First-principles data

Formula; Symmetry; Method; Result
Co(H3PO4)2(H2PO4)2; P-1; r²SCAN+U+rVV10; spontaneous magnetization 0.12 T
hafnium vanadium nitride (HfVN); No. 129; r2SCAN meta-GGA; cell volume per atom 12.4 Å³ per atom